{"formula": "CuAl2", "sg": "I4/mcm", "case": "cleavage on the (101) plane, C16 structure", "xc": "DFT (r2SCAN)", "remark": "this method missed its lab check; leaves out plastic flow and lattice trapping", "Griffith mode-I fracture toughness [MPa m^0.5]": 0.60}